Computed values

interstitial C at the asymmetric 52.2° grain boundary (3 -4 0)/(2 -11 10) (Σ75) in fcc Rh, site ranked 100 of 141 from the most stable by a learned potential, 0.92 solute atoms per nm² / PBEsol + Landauer transport (remark: the same calculation in r2SCAN missed its lab check on pure metals' clean boundaries; it moved off that site as it relaxed) / impurity-induced excess boundary resistance (resistance × area): 0.010 fΩ m² / resistance-area product: 0.433 fΩ m² / R̄ (incident from (3 $\bar{4}$ 0) grain): 50.3 % / R̄ (incident from (2 $\bar{1}$1 10) grain): 49.8 % / Landauer conductance per unit cross-sectional area: 1.156 ×10¹⁵ S/m²
V-doped 2H-MoS$_{2}$ (P63/mmc) with 4.17% of Mo sites substituted (7.7×10²⁰ cm⁻³), bulk layered host at its undoped r2SCAN+rVV10 lattice constants, regularly spaced neutral dopants, without spin-orbit effects / TASK on r²SCAN+rVV10 geometries (remark: not checked against measurements) / free-hole count per dopant: 1
gas-phase BiBr$_{2}$ fragmenting into BiBr and atomic bromine / B2GP-PLYP-D3(BJ)//ωB97X-D3(BJ) (remark: not checked against measurements) / 0 K bond dissociation energy: 2.27 eV
sphalerite-structure Ga$_{0.75}$Sc$_{0.25}$N:Al (50 at.% of cations), fully relaxed, single Al$_{24}$Sc$_{12}$Ga$_{12}$N$_{48}$ SQS / GGA-PBEsol (remark: not checked against measurements) / E − E$_{wz}$: 70.2 meV per formula unit
gas-phase DEA reaction SiCl(OSiH$_{3}$) + e⁻ → Si(OSiH$_{3}$) + Cl⁻ / B2GP-PLYP-D3(BJ)//ωB97X-D3(BJ) (remark: not checked against measurements) / reaction threshold energy from thermochemistry at 0 K: 1.09 eV
aqueous equilibrium [B(OH)4]⁻ + H3PO4 ⇌ [B(HPO4)(OH)2]⁻ + 2 H2O, ligand, in any protonation state: phosphate / PBE0-D3(BJ)/SMD//B3LYP-D4 with no outer waters (remark: not checked against measurements, and ωB97M-V/SMD's mean absolute error on binding constants is 8.1 log units) / log K at 25 °C: 12.7
MeOH adsorbed on hydroxylated wurtzite ZnO(0001), with 5.6 bridging OH per nm², molecular adsorption, coverage 0.92 nm⁻² / rev-vdW-DF2//r²SCAN+rVV10 (remark: not checked against measurements; the slab has an unscreened polarization field; a bond of the surface opens) / adsorbate binding energy E$_{b}$ (more negative = stronger binding): -1.19 eV
Pca2₁ ZrO$_{2}$ with 6.25% Mg on cation sites, compensated by vacancies on 3.12% of O sites, (001)-oriented film at +2% biaxial strain, single Zr$_{30}$Mg$_{2}$O$_{62}$ special quasirandom structure / GGA-PBEsol (remark: not checked against measurements) / one third of the trace of the optical dielectric tensor: 5.31
isolated slab with 8 metal-atom layers built from bulk ferroelectric Pca21 ZrO$_{2}$ in the (011) orientation, polar axis ∥ c, double-sided H$_{2}$O adsorption at 5 per 38 Å² per face / r²SCAN+rVV10 (remark: not checked against measurements) / effective co-ordination number of cation layer 7, counting inwards from the face with positive bound polarisation charge: 6.6 / effective co-ordination number of cation layer 8, counting inwards from the face with positive bound polarisation charge: 6.5
tetragonal (P42/nmc) ZrO2 with Y on 12.5% of the cation sites and compensating vacancies on 3.12% of the O sites, clamped to the polar phase's (111) plane at 0% biaxial strain, in its own lowest orientation, one quasi-random Zr28Y4O62 cell / r²SCAN+rVV10 (remark: the tetragonal cell is distorted, and is tetragonal only on average) / mean net Bader charge of Y: 2.27 e / mean net Bader charge of Zr: 2.69 e / mean net Bader charge of O: -1.36 e
uncovered InAs(110) surface, reaction HfCl4 → HfCl3* + Cl* (dissociative adsorption), periodic surface cell, 1.57 nm² / transition-state theory on HSE06-D3(BJ)//r²SCAN+rVV10 (remark: r2SCAN+rVV10 missed its lab check on barriers) / log10(k/s⁻¹) from the adsorbed state at 100 °C: 6.0 / log10(k/s⁻¹) from the adsorbed state at 200 °C: 7.4 / log10(k/s⁻¹) from the adsorbed state at 300 °C: 8.4 / log10(k/s⁻¹) from the adsorbed state at 400 °C: 9.0
isolated slab with 4 metal-atom layers built from bulk ferroelectric Pca21 Hf$_{0.5}$Zr$_{0.5}$O$_{2}$ in the (001) orientation, c is the polar axis, cation planes alternate between Hf and Zr, top and bottom surfaces each have 2 O replaced by 2 × 2 F per cell (26 Å²), face names follow the as-cut polarization / r²SCAN+rVV10 (remark: not checked against measurements; the film left that phase as it relaxed, and what it became depends on the search; rough, as the bare film leaves this phase) / substitution energy per O replaced with 2 F, relative to the clean slab, with HF as reactant and H$_{2}$O as by-product (negative if exothermic): -2.664 eV
amorphous SiO$_{2}$ with 4.1 OH/nm², reaction O-H* + (O)2AlMe* → (O)3Al* + CH4 (later ligand exchange; following O-H* + AlMe3 → O-AlMe2* + CH4 and then O-H* + O-AlMe2* → (O)2AlMe* + CH4; the grafted Al is bonded to two O and one OH of the surface), periodic surface cell, 1.45 nm² / transition-state theory on RPBE//r²SCAN+rVV10 (remark: r2SCAN+rVV10 missed its lab check on barriers; one patch of a glass that a learned potential made) / lg(k/s⁻¹) at 100 °C: -0.7 / lg(k/s⁻¹) at 200 °C: 2.1 / lg(k/s⁻¹) at 300 °C: 3.9 / lg(k/s⁻¹) at 400 °C: 5.1
unsupported 10-cation-layer slab model of the rutile (P42/mnm) TiO$_{2}$ (001) surface, 2×2 periodicity, 4 × (oxygen exchanged for NH) on each of the two faces per 84 Å² cell / r²SCAN on r²SCAN+rVV10 geometries (remark: not checked against measurements) / surface energy (mean of both faces, relative to the crystal and free NH3 and H2O at 0 K): 2.3 J m⁻² / energy per O-to-NH exchange on the clean film by reaction with NH$_{3}$ and loss of H$_{2}$O (products minus reactants): 1.084 eV
gas-phase dissociation Hf(NEtMe)4⁻ → Hf(NEtMe)3⁻ + NEtMe / ωB97M-V//ωB97X-D3(BJ) (remark: not checked against measurements; more diffuse functions might bind the anion more; the ion is at best metastable) / 0 K dissociation energy: 3.37 eV
Ga-substituted wurtzite Al$_{0.67}$Sc$_{0.33}$N (8.33% cation-site substitution), (0001)-oriented film at 0% biaxial strain, single Al$_{28}$Sc$_{16}$Ga$_{4}$N$_{48}$ special quasirandom structure / r²SCAN+rVV10 / CN_eff(N): 3.8 / average bond length l$_{av}$ of N: 1.951 Å